r2SCAN meta-GGA gives cubic caesium lead chloride a calculated least direct gap of 2.49 eV.